Computed values

B2GP-PLYP-D3(BJ)//ωB97X-D3(BJ) predicts that the gas-phase DI channel e⁻ + CdH2 → 2e⁻ + CdH⁺ + H (remark: not checked against measurements) has a reaction threshold energy from thermochemistry at 0 K of 10.52 eV. HSE06 predicts that Pd5HgSe (P4/mmm) (r2SCAN structure) has an a-axis ρ₀λ figure of merit in the constant-mean-free-path approximation of 28.5 ×10⁻¹⁶ Ω m², a ρ₀λ product along c (constant mean free path approximation) of 30.7 ×10⁻¹⁶ Ω m² and a ρλ (constant λ, from direction-averaged σ) of 29.2 ×10⁻¹⁶ Ω m². LAK on r2SCAN geometries predicts that an O atom (bonded to 2 In and 1 Ga; 2.53 Å from the defect) at an O vacancy holding two H (charge +2; as one H on metal and a hydroxyl; the missing O was bonded to 2 In, 1 Ga and 1 Zn; nearest metals Ga at 1.7 Å, Zn at 2.2 Å, In at 2.3 Å, In at 2.3 Å and In at 3.7 Å) in amorphous InGaZnO4 quenched at 270 K/ps (remark: such values missed their lab check; a learned potential made the glass) has a ¹⁷O quadrupolar coupling constant C_Q of 6.14 MHz. harmonic transition-state theory on rev-vdW-DF2 gives Al(C2H5)2* + RuCl4* -> Al(C2H5)2Cl* + RuCl3* on Al-terminated RuAl (100) (remark: this method missed its lab check on barriers) a log10 of the forward reaction rate per site in s⁻¹ at unit coverages and 200 °C of 11.1, a log10 of the forward reaction rate per site in s⁻¹ at unit coverages and 300 °C of 11.3 and a log10 of the forward reaction rate per site in s⁻¹ at unit coverages and 400 °C of 11.5. r2SCAN+rVV10 predicts that a free-standing (011) slab of polar orthorhombic (Pca21) ZrO2 with 8 cation layers (polar c axis, 38 Å² surface cell with 1 H2O adsorbed per face and 1 H⁺ moved from the P+ face to the P− face) (remark: not checked against measurements) has a projection of the mid-slab polar displacement onto its bulk direction, normalized by the bulk magnitude of 107 %, an in-plane polar displacement of cations relative to anions at the film centre (magnitude) of 0.218 angstrom and a mid-film polar displacement δz (cations relative to anions, z toward the positive face) of 0.220 angstrom. B3LYP-D4/C-PCM gives the intermediate in the aqueous cleavage of the Si-Br bond of Si(SiH3)3-Br (a cluster model of silicon after a halogen's etch) by water (helped by F⁻) (3 further explicit waters, etchant at 1 mol/L, associative path; at this point: adduct) a Si–Br distance to the leaving group of 2.925 angstrom, a d(Si–O) of the new bond of 1.816 angstrom and a ∠(new ligand–central atom–leaving group) of 179 deg. r2SCAN predicts that a Ga atom (bonded to 4 O at 1.81 to 1.95 Å) in amorphous phase of In-Ga-Zn-O with 3:1:1 cation stoichiometry (non-defective cell, melt-quench realization 4) (remark: such values missed their lab check; a learned potential made the glass) has a C_Q(⁷¹Ga) of 33.3 MHz and an EFG tensor asymmetry of 0.47. transition-state theory on rev-vdW-DF2//r2SCAN+rVV10 predicts that the reaction C2H3O* + H2O → C2H4O + OH* at a full inhibitor layer of acetic acid (bound by AcOH → C2H3O* + O* + ½ H2; 3.9 per nm²) on bare Mo(110) (1.54 nm² cell, gas at 10 Pa) (remark: r2SCAN+rVV10 missed its lab check on layers' densities and losses; the loss may only thin the layer) has a log10 of the net rate per site in s⁻¹ at 150 °C, ignoring competing reactions of -4.4, a log10 of the net rate per site in s⁻¹ at 250 °C, ignoring competing reactions of -3.7, a log10 of the net rate per site in s⁻¹ at 350 °C, ignoring competing reactions of -3.1 and a log10 of the net rate per site in s⁻¹ at 450 °C, ignoring competing reactions of -2.7. r2SCAN+rVV10 on r2SCAN geometries predicts that one impact of a neutral 6.8 eV Xe atom on uncovered Pt(111) substrate (30° off-normal incidence, aimed along a line 1.73 Å from one top-layer Pt atom and 1.21 Å from another, substrate temperature 0 K, at the instant of maximum force on the projectile) (remark: not checked against measurements; one trajectory, not a mean) has a potential energy with respect to the substrate at rest and the projectile at infinite separation of 3.54 eV. PBEsol ΔSCF on r2SCAN+rVV10 geometries predicts that a C atom (bonded to 2 H, C and Al; C-C 1.54 Å, C-Al 1.98 Å) of intact adsorbed AlEt3 on pristine (-111) facet of m-HfO2 (0.76 nm⁻² coverage) (remark: its lab check passed, but had no case like this) has a C 1s binding energy (referenced to the vacuum level of the adsorbate-free surface, calibrated to one measured line) of 288.25 eV. PBE0-D3(BJ)/SMD//B3LYP-D4 with no outer waters predicts that the aqueous conversion of [Ru(C2HO4)(H2O)5]²⁺ (octahedral, doublet, ligand bound by 1 carboxyl O, protonated at carboxyl O) to [Ru(C2HO4)(H2O)4]²⁺ (octahedral, doublet, ligand bound by 2 carboxyl O, protonated at carboxyl O) (balanced by liquid water; ligand, in any protonation state: oxalate) (remark: not checked against measurements) has a standard Gibbs energy difference (products − reactants) at 25 °C of 0.3 kJ mol⁻¹. r2SCAN-D4//ωB97X-D3(BJ) predicts that the gas-phase ion-pair formation e⁻ + Zr(NMe2)(OH) → Zr(OH)⁺ + NMe2⁻ + e⁻ (remark: not checked against measurements; a ground state's spin is unsure) has a reaction threshold energy from thermochemistry at 0 K of 9.33 eV.